DFT results

Compound; System; Theory; Remark; Oxygen K-edge XAS onset (0.25 Mb cross-section threshold) [eV]; Center of gravity of the O K-edge absorption from 528 to 548 eV [eV]; 1st peak energy in O K-XANES (of 3 peaks) [eV]; Energy position of oxygen K-edge XANES peak 2 of 3 [eV]; hν at O K-edge XAS peak 3 of 3 [eV]
amorphous InGaZnO4; O atom (neighbours Zn at 2.02 Å (which has 4 O), In at 2.05 Å (5 O), In at 2.25 Å (5 O), In at 2.34 Å (6 O)), defect-free, quenched sample 5, 1 eV broadening, energy scale calibrated to ZnO's measured peak; LAK with a full core hole on r2SCAN geometries; "such values missed their lab check; a learned potential made the glass"; 531.61; 538.13; 533.1; 537.1; 542.7